Computed values

Q: What does HSE06 on r2SCAN geometries give for an O atom (bonded to 2 In and 2 Zn at 1.94 to 2.24 Å) in amorphous oxide of In and Zn in the atomic ratio 1:2 (defect-free, quenched sample 5) (remark: such values missed their lab check; a learned potential made the glass)?
A: The nuclear quadrupole coupling constant C_Q of ¹⁷O is 1.73 MHz.